Computed values

1. monoclinic MnFe4PtNi2 (#8), (010)-oriented surface, film thickness 5.4 Å: DFT-HSE06 theoretical band gap 0.00 eV
2. monoclinic ZrTiN (#12), (010)-oriented surface, film thickness 4.7 Å: DFT-r2SCAN theoretical band gap 0.00 eV